First-principles data

[r²SCAN] C₄Si₂TiW (space group P3m1): lattice constant a = 3.158 Å, lattice constant c = 10.81 Å
[r²SCAN] Ni₄P₂Sr (space group P4₂/mnm), (001) face, d_slab = 7.0 Å: calculated band gap = 0.00 eV
[GGA-PBEsol] Al₂B₆Mg (space group P6/mmm), (101̄0) face, d_slab = 13.6 Å: density of states within about 0.2 eV of the Fermi level = 0.155 states/eV per atom
[HSE] Sc2Ti2Ni8Al3Ga (space group Cm): calculated band gap = 0.00 eV
[r²SCAN] Ge₂Hf₂PTiZr₃ (space group Amm2): formation energy = -0.96 eV/atom
[GGA-PBEsol] Ir₈Mg, (110)-oriented film, thickness ≈ 12 Å, indexed as {100} in the underlying cubic cell, Ru substituted for the outermost Ir: density of states within about 0.2 eV of the Fermi level = 1.319 states/eV per atom
[LDA] Ru2ZnO6 (space group P42/mnm), Mo substituting for Ru, 1 in 8 (remark: doubtful: the average over energy may be far from the value at the Fermi level itself, and can even change the other way): density of states within about 0.4 eV of the Fermi level = 0.538 states/eV per atom
[GGA-PBEsol] C₄Ti₂VW (space group C2/m), (010) face, d_slab = 7.5 Å: surface energy = 3.51 J/m2
[r²SCAN] Cs₃H₅Mn (space group I4/mcm), K replacing Cs (K_Cs) (8-fold site), 1/12 substitution: substitution energy = 0.13 eV
[PBEsol+SOC] Br₄Na₂Sn (space group Cmmm), In replacing Sn (In_Sn), 1/4 substitution: net spin moment of the cell = 1 μB, largest spin moment on one atom = 0.346 μB, largest orbital moment on one atom, in size = 0.005 μB
[r2SCAN+D3(BJ)] Sr5CaO6 (space group C2/m), (010) surface, 16.1 Å film: calculated band gap = 2.21 eV
[r²SCAN] As₇Ga₆In (space group Cm), Te replacing As (Te_As) (site 5 of 7), 1/21 substitution: lattice constant a = 7.090 Å, lattice constant b = 4.101 Å, lattice constant c = 23.30 Å, mean distance from the doped site to its 4 nearest neighbours = 2.713 Å, change in volume per atom = 2.345 %
[LDA] MoTaTe₄, I replacing Te (I_Te) (site 2 of 4) in a sheet, 1/24 substitution: density of states within about 0.4 eV of the Fermi level = 0.456 states/eV per atom
[HSEsol] CoCuRu₂ (space group P6̄m2), (112̄0) face, d_slab = 3.9 Å: density of states within about 0.2 eV of the Fermi level = 0.346 states/eV per atom, spin polarisation near the Fermi level = -13.48 %, largest spin moment on one atom = 2.254 μB
[LDA] InLaNi₂ (space group Pmma), Hg replacing In (Hg_In), 1/8 substitution: density of states within about 0.4 eV of the Fermi level = 0.696 states/eV per atom
[r²SCAN] Al₅GaN₈Sc₂ (space group Cm), neutral Al vacancy (V_Al) (site 3 of 4), 32-atom supercell (remark: doubtful): net spin moment of the cell = 3 μB